| Compound | Space group | Case | Functional | Result |
|---|---|---|---|---|
| Zn2SeTe | P-6m2 | using the Mn2SeTe cell parameters | DFT (PBE) | mean distance to the nearest neighbour 2.742 Å; mean distance from the Zn site to its 7 nearest neighbours 2.801 Å |
| ScGe | Cmcm | (100) biaxial strain, ε∥ = +1%, ε⊥ = 0 | DFT (PBEsol) | mean distance to the nearest neighbour 2.693 Å; shortest distance from Sc to its first shell of neighbours 2.765 Å; longest distance from Sc to its first shell of neighbours 3.030 Å |
| BSb | - | nanosheet | DFT (PBE) | mean distance to the nearest neighbour 2.158 Å; height between the outermost atoms 0.000 Å; lattice constant a 3.738 Å; mean distance from the Sb site to its 3 nearest neighbours 2.158 Å |
| CsRbGe2Br6 | Pm | using the CsRbGe2I6 cell parameters | DFT (PBEsol) | mean distance to the nearest neighbour 2.716 Å; mean distance from the Br site to its first shell of neighbours 2.904 Å |
| GaSb3SeTe5 | - | nanosheet | DFT (PBEsol) | mean distance to the nearest neighbour 2.822 Å; height between the outermost atoms 7.486 Å; lattice constant a 4.130 Å; lattice constant b 7.142 Å; mean distance from the Ga site to its 6 nearest neighbours 2.918 Å |
| HgZnSe2 | P3m1 | +2% uniaxial strain along [0001], other dimensions held | DFT (PBEsol) | mean distance to the nearest neighbour 2.523 Å; shortest distance from Se to its first shell of neighbours 2.467 Å; longest distance from Se to its first shell of neighbours 2.653 Å |
| CoPS4 | - | sheet | DFT (PBEsol) | mean distance to the nearest neighbour 2.087 Å; height between the outermost atoms 3.267 Å; lattice constant a 6.871 Å; lattice constant b 10.69 Å; mean distance from the Co site to its 6 nearest neighbours 2.261 Å |
| TaNb6N7 | P-6m2 | (0001) biaxial strain, ε∥ = +2.4%, ε⊥ = 0 | DFT (PBE) | mean distance to the nearest neighbour 2.265 Å; shortest distance from Nb to its first shell of neighbours 2.265 Å; longest distance from Nb to its first shell of neighbours 2.276 Å |
| GaAl3O6 | R3 | (0001) biaxial strain, ε∥ = +2.4%, ε⊥ = 0 | DFT (PBE) | mean distance to the nearest neighbour 1.921 Å; shortest distance from Ga to its first shell of neighbours 1.962 Å; longest distance from Ga to its first shell of neighbours 2.153 Å |
| Al4TeSeS2 | - | sheet | r2SCAN meta-GGA | mean distance to the nearest neighbour 2.378 Å; height between the outermost atoms 5.116 Å; lattice constant a 3.757 Å; lattice constant b 6.457 Å; mean distance from the Al site to its 4 nearest neighbours 2.474 Å |
| LaPt5 | P6/mmm | (0001) biaxial strain, ε∥ = +3%, ε⊥ = 0 | DFT (PBEsol) | mean distance to the nearest neighbour 2.792 Å; shortest distance from Pt to its first shell of neighbours 2.711 Å; longest distance from Pt to its first shell of neighbours 2.772 Å |
| TaNbMo2As4 | Pm | -3.6% biaxial strain in the (001) plane, other dimensions held | DFT (PBE) | mean distance to the nearest neighbour 2.515 Å; shortest distance from Ta to its first shell of neighbours 2.535 Å; longest distance from Ta to its first shell of neighbours 2.703 Å |
| AsPN2Cl4 | Cm | [010] axis strained by +4.5%, remaining dimensions unchanged | PBE+D3(BJ) | mean distance to the nearest neighbour 1.861 Å; shortest distance from As to its first shell of neighbours 1.743 Å; longest distance from As to its first shell of neighbours 1.753 Å |
| CdZnS2 | Cm | using the CdZnSe2 cell parameters | r2SCAN meta-GGA | mean distance to the nearest neighbour 2.497 Å; mean distance from the S site to its 4 nearest neighbours 2.558 Å |
| MnPSe3 | R-3 | [11-20]–[1-100] shear strain: +1.5% | rev-vdW-DF2 | mean distance to the nearest neighbour 2.316 Å; shortest distance from P to its first shell of neighbours 2.223 Å; longest distance from P to its first shell of neighbours 2.236 Å |
| Cd2HfSnO6 | R3 | using the Zn2HfSnO6 cell parameters | DFT (PBE) | mean distance to the nearest neighbour 2.039 Å; mean distance from the Cd site to its 3 nearest neighbours 2.148 Å |